Simulation summary

compound & symmetry & method & remark & result \\
\hline
FeTe2 & P63/mmc & LDA & - & D(E) averaged from about 0.2 eV below to about 0.2 eV above EF 0.760 states/eV per atom; spin polarisation near the Fermi level -23.64 %; maximum atom-resolved spin moment 1.797 μB \\
Ti2GaCuO6 & P4/mmm & r²SCAN & doubtful: it includes the strain energy of another functional's geometry & ΔHf -1.9 eV per atom \\